NaSr3MoO6 in C2/c by r²SCAN+U => distance between the nearest molybdenum and oxygen atoms 1.94 Å, distance between the nearest sodium and oxygen atoms 2.36 Å, distance between the nearest strontium and oxygen atoms 2.50 Å
V8Mo4Cr in C2/m by DFT-r2SCAN => distance between the nearest vanadium and chromium atoms 2.52 Å, distance between the nearest vanadium and molybdenum atoms 2.54 Å, nearest-neighbour Mo–Mo distance 2.57 Å, nearest-neighbour V–V distance 2.58 Å